Computed values

Task: estimate the r2SCAN+rVV10 result for Al4 Cd5 S11 in #5.
Answer: G-modulus 19 GPa and Young's modulus E 51 GPa

Q: What does DFT (r2SCAN) give for Ga1 Mn1 Rh2 Ru1 Si1 in #156?
A: The G-modulus is 102 GPa and the Young's modulus E is 265 GPa.

Q: What does r2SCAN+rVV10 give for Cl1 Na1 O5 Ti1 Y2 in #129?
A: The G-modulus is 53 GPa and the Young's modulus E is 135 GPa.

Q: What does DFT (r2SCAN) give for Hf1 Lu1 N2 in #227?
A: The G-modulus is 179 GPa and the Young's modulus E is 430 GPa.

Task: estimate the DFT (r2SCAN) result for Ac1 As2 Pt2 in #62.
Answer: G-modulus 37 GPa and Young's modulus E 100 GPa

Task: estimate the DFT (r2SCAN) result for Be1 Cu1 Ge1 N4 P1 in #82.
Answer: G-modulus 128 GPa and Young's modulus E 321 GPa

Q: What does DFT (r2SCAN) give for O3 S2 Si2 in #15?
A: The G-modulus is 25 GPa and the Young's modulus E is 57 GPa.

Q: What does r2SCAN+rVV10 give for In1 O14 P2 Sb3 in #1?
A: The G-modulus is 78 GPa and the Young's modulus E is 193 GPa.

Q: What does DFT (r2SCAN) give for Hf1 O3 Sn1 in #14?
A: The G-modulus is 48 GPa and the Young's modulus E is 115 GPa.

Task: estimate the DFT (r2SCAN) result for Sc3Ni7B2 in Cmmm.
Answer: G-modulus 63 GPa and Young's modulus E 168 GPa

Q: What does DFT (r2SCAN) give for LiTi3O4 in Amm2?
A: The G-modulus is 99 GPa and the Young's modulus E is 253 GPa.

Q: What does r2SCAN+rVV10 give for CdAs2O6 (cadmium metaarsenate) in #193?
A: The G-modulus is 57 GPa and the Young's modulus E is 152 GPa.

Q: What does r2SCAN+rVV10 give for CsBa20O20 in Fmmm?
A: The G-modulus is 12 GPa and the Young's modulus E is 30 GPa.

Task: estimate the DFT (PBEsol) result for Na4 Nb1 O6 Y1 in #5.
Answer: G-modulus 50 GPa and Young's modulus E 124 GPa

Task: estimate the DFT (r2SCAN) result for Hf1 Mo7 in #229.
Answer: G-modulus 108 GPa and Young's modulus E 283 GPa

Task: estimate the r2SCAN+rVV10 result for B6 Ra1 in #221.
Answer: G-modulus 143 GPa and Young's modulus E 326 GPa